Simulation summary

[PET-OMat-S (machine-learned potential)] CaPtAs [Pmc2₁], (110) facet, 7.8 Å thick film: surface formation energy = 0.90 J/m²
[r2SCAN] Zr₂N₂Te [P6₃/mmc]: enthalpy of formation = -1.66 eV/atom
[HSE06] In5Al2P4Sb3 [Cm], neutral In vacancy (site 1 of 5), 42-atom cell, from the pure elements (remark: doubtful: it includes the strain energy of another functional's geometry): formation enthalpy = 2.19 eV
[SOGGA] Ra2MgF6 [I4/mmm], (100) surface, 4.1 Å film: CBM depth below vacuum = 1.73 eV
[r2SCAN+rVV10] HfS3 [P21/m], Ni substituting for Hf, 1 in 8: lattice parameter a = 5.087 angstrom, b lattice parameter = 3.587 angstrom, unit cell dimension c = 9.049 angstrom, mean distance between the dopant and its 8 nearest neighbours = 2.614 angstrom, ΔV/V (per-atom volumes) = 0.102 %
[HISS] CeH₂P₂O₆ [P-3m1], ultrathin sheet, 2-layer stack: calculated minimum vertical band gap = 4.052 eV
[PET-MAD-S 1.6 (machine-learned potential)] SiO₂ (silicon(IV) oxide) [R32], (10-10) facet, 4.6 Å thick film: surface formation energy = 1.20 J/m²; vs observed: SiO2 (quartz, P3121): surface energy 1.03 J/m² (single crystal, (10-10) face, fracture surface energy, may include dissipation, double cantilever beam cleavage)
[PBEsol] Fe₂Pd₃Ni [C2/m], (100) facet, 3.9 Å thick film: total magnetic moment per atom = 1.41 μB per atom
[PBEsol+DMFT] MoMn₂Al [Fm-3m], neutral Mn on the Mo site (Mn_{Mo}), 32 atoms/cell: maximum long-time d-shell magnetic moment in the paramagnetic phase = 3.297 μ_B, maximum short-time (τ = 0) d-shell moment = 3.527 μ_B
[HSE06] HgZnSeTe [R3m], neutral Hg vacancy defect (Vac_{Hg}) (next to 3 Se and 1 Te), supercell size: 32 atoms, reference: pure elements (remark: doubtful: it includes the strain energy of another functional's geometry): formation enthalpy = 2.77 eV
[PBEsol] K2HSBr [P21/m], (010) surface, 9.6 Å film: surface formation energy = 0.22 J/m²
[r2SCAN] CoRuP2 [P21/m], (001) surface, 17.3 Å film: average distance from each atom to its closest neighbor = 2.235 angstrom, separation of the film's two opposite outermost atomic planes = 16.46 angstrom, minimum nearest-neighbour distance = 2.131 angstrom
[r2SCAN] Sc₂SiS [R-3m], (11-20) facet, 5.5 Å thick film: density of states within about 0.2 eV of the Fermi energy = 0.800 states/eV per atom
[r2SCAN] In₂PAs [Cm], (010) facet, 6.3 Å thick film: surface formation energy = 0.68 J/m²
[MS-PBEl] Ag₃Pd₃InSb [Imm2] (remark: doubtful: the cell and its end members may not have kept one structure): ΔH_mix relative to Ag₆InSb (I4/mmm) and Pd₆InSb (I4/mmm) = -59.53 meV atom⁻¹
[HSE06] Ta₈Pd, (100) surface slab, approximately 10 Å thick: workfunction = 3.77 eV